Computed values

Formula & Symmetry & Method & Result \\
\hline
Pb11Ta5O26 & C2/m & r2SCAN & shear modulus 69 GPa; Young's modulus 176 GPa \\
CaIr₄Si₃ (calcium iridium silicide) & P4/mmm & r2SCAN & phonon-limited resistivity at 300 K along the best direction in r2SCAN 11.04 μΩ cm \\